First-principles data

formula; symmetry; theory; single-crystal elastic constant C11 [GPa]; single-crystal elastic constant C12 [GPa]; single-crystal elastic constant C13 [GPa]; single-crystal elastic constant C22 [GPa]; single-crystal elastic constant C23 [GPa]; single-crystal elastic constant C33 [GPa]
Y2Cu2O5; Pna21; r2SCAN and HSE06; 222; 76.6; 110; 196; 86.4; 217